Simulation summary

interstitial H near the interface of SiO2 on Si0.75Ge0.25(110) strained to Si, 9.4 Å into the Si0.75Ge0.25 from interface 2, bonded to 1 Ge + 1 Si at charge +1, bonded to 1 Si at charge -1 by HSE (remark: one site in one model; its depth differs with its charge) → net spin moment (charge state -1) 0.00 μB, length of the H atom's shortest bond, to Si (charge state -1) 1.633 Å, intrinsic atomic orbital (IAO) charge of the H atom (charge state -1) -0.22 e
Ti3AlC(001)/m-HfO2(001)/Ti3AlC(001) stack, O atom (bonded to 2 Hf at 1.97 to 2.04 Å and 1 La at 2.41 Å; bonded to the added La; 2.7 Å into the monoclinic HfO2(001) from the electrode's outer plane) at La on Ti's site (0.5 Å outside the electrode's outer plane) in a stack by r²SCAN ΔSCF (remark: atoms' shifts narrowly missed their lab check; one small model of the interface; atoms move off their sites; the stack's own moments are left out; the oxide's binding energies are probably too high) → core-level O 1s binding energy (from the Fermi level, calibrated to one measured line) 530.78 eV
c-Si, (Li_i + Pt_Si) complex, μ_tot(q = +1) = 0 μB, μ_tot(q = 0) = 1 μB by HISS (remark: the spin is unsure; such values missed their lab check) → emission width at 0 K (electron capture at charge +1) 0.11 eV, emission width at 0 K (hole capture at charge 0) 0.12 eV
cleavage of the Hf–O bond by aqueous F⁻ in the Hf(OH)3-OHf(OH)3 cluster model of HfO2, 2 additional explicit water molecules, 1 M etchant, pathway in which the metal first binds the incoming group by ωB97M-V/C-PCM//B3LYP-D4 (remark: this method missed its lab check; the metal has fewer neighbors than in many solids, so may react far more easily than its film; the metal may hold too few waters; ωB97M-V's barriers on metals are below measured ones; forms with a further bridge, which can be much lower, were left out) → Gibbs energy barrier at 25 °C (largest rise from the reactants or any minimum reached first) 64.3 kJ/mol, log10 of the Eyring rate per bond in s⁻¹ (25 °C, 1 mol/L of etchant) 1.5